DFT results

## CoCu₇ (Fm3̄m)
PET-OMat-S (machine-learned potential) results
remark: not the ground state
shear modulus (Hill average): 52.74 GPa
Young's modulus (Hill average): 141.3 GPa
elastic constant C11: 182.5 GPa
elastic constant C12: 129.2 GPa
elastic constant C44: 83.09 GPa
Poisson's ratio (Hill average): 0.340

## InB₄P₅ (R3m)
PET-OMat-S (machine-learned potential) results
lowest optical phonon at the zone centre (negative if imaginary): 24.58 cm⁻¹

## Li2HgSiS3Se (Cm)
DFT (PBEsol) results
shear modulus (Hill average): 17.35 GPa
Young's modulus (Hill average): 45.84 GPa
Poisson's ratio (Hill average): 0.321
longitudinal speed of sound in a polycrystal: 3.992 km/s
transverse speed of sound in a polycrystal: 2.049 km/s

## PbZrP₂O₈ (P3̄m1)
hybrid DFT (HSE06) results
formation energy: -2.54 eV per atom

## RaPbWO₆ (P312)
DFT (PBEsol) results
formation energy: -1.97 eV per atom

## α-titanium, ε = +1% along [112̄0], all other strain components zero
AM05 results
lowest optical phonon at the zone centre (negative if imaginary): 128.9 cm⁻¹

## Hg₃BeSe₂Te₂ (Pmm2)
PET-OMat-S (machine-learned potential) results
bulk modulus: 41 GPa

## WMoC2 (P-6)
DFT (r2SCAN) results
resistivity from phonons at 300 K (in the basal plane): 20.12 μΩ cm
resistivity from phonons at 300 K (along c): 30.69 μΩ cm
electron-phonon coupling constant λ: 0.271
electrons' mean free path at 300 K: 10.42 nm